First-principles data

monoclinic Cu3HfTa3O11 (space group Cc) / r2SCAN+U / shear modulus μ: 42 GPa / Young's modulus: 118 GPa
orthorhombic Ba11SnSiAs8 (space group Iba2) / r2SCAN+rVV10 / shear modulus μ: 16 GPa / Young's modulus: 40 GPa
trigonal LiCr(TeO3)2 (space group P3) / r2SCAN+U / shear modulus μ: 29 GPa / Young's modulus: 73 GPa
rhombohedral YHf2N2 (space group R-3m) / r2SCAN meta-GGA / shear modulus μ: 127 GPa / Young's modulus: 310 GPa
CaIrO3 (space group Cmcm) / r2SCAN meta-GGA / shear modulus μ: 83 GPa / Young's modulus: 215 GPa
cubic LuSc6Se8 (space group Fm-3m) / r2SCAN meta-GGA / shear modulus μ: 50 GPa / Young's modulus: 123 GPa
orthorhombic MgTiSb2O8 (space group Cmm2) / r2SCAN meta-GGA / shear modulus μ: 106 GPa / Young's modulus: 268 GPa
Ba4Al4Ge3Si (space group P-6m2) / r2SCAN+rVV10 / shear modulus μ: 40 GPa / Young's modulus: 94 GPa
hexagonal Ca3Mg6Sn2Si3 (space group P6_3/m) / r2SCAN meta-GGA / shear modulus μ: 41 GPa / Young's modulus: 97 GPa
cubic Li3Mn4FeNi3CuGe4 (space group P-43m) / r2SCAN meta-GGA / shear modulus μ: 59 GPa / Young's modulus: 149 GPa
hexagonal TaFeB (space group P-62m) / r2SCAN meta-GGA / shear modulus μ: 186 GPa / Young's modulus: 452 GPa
pyrite-type NiAs2 (space group Pa-3) / r2SCAN meta-GGA / shear modulus μ: 75 GPa / Young's modulus: 189 GPa
tetragonal LiHoMgWN4 (space group I-4) / r2SCAN meta-GGA / shear modulus μ: 40 GPa / Young's modulus: 105 GPa
K4Cu2O3 (space group C2/c) / r2SCAN+U / shear modulus μ: 11 GPa / Young's modulus: 29 GPa
tetragonal CsKNaAlH2F4 (space group I-4m2) / r2SCAN+rVV10 / shear modulus μ: 24 GPa / Young's modulus: 62 GPa
monoclinic Li5AsO5 (space group C2/m) / r2SCAN meta-GGA / shear modulus μ: 80 GPa / Young's modulus: 191 GPa
monoclinic aluminum vanadate (space group C2/m) / r2SCAN+U / shear modulus μ: 88 GPa / Young's modulus: 226 GPa
tetragonal ordered LiBeAs0.5P0.5 (space group P4/nmm) / r2SCAN meta-GGA / shear modulus μ: 41 GPa / Young's modulus: 101 GPa
orthorhombic arsenic trisulfide (space group Pna2_1) / r2SCAN+rVV10 / shear modulus μ: 7 GPa / Young's modulus: 18 GPa [lab value: As2S3 (amorphous): shear modulus 6.24 GPa (glass, listed for glass transition range); As2S3 (amorphous, glass): Young's modulus 16 GPa]
orthorhombic K4LiMgTaNiAs4 (space group I222) / r2SCAN meta-GGA / shear modulus μ: 19 GPa / Young's modulus: 48 GPa
monoclinic ordered Zr0.75Ti0.25O2 (space group P2_1/c) / r2SCAN+rVV10 / shear modulus μ: 81 GPa
SiAs (space group R3m) / r2SCAN+rVV10 / shear modulus μ: 27 GPa / Young's modulus: 66 GPa
orthorhombic Sr4Sb2Se (space group Pbam) / r2SCAN+rVV10 / shear modulus μ: 19 GPa / Young's modulus: 48 GPa
tetragonal Be3SiAs2Te2 (space group P-4m2) / r2SCAN meta-GGA / shear modulus μ: 52 GPa / Young's modulus: 126 GPa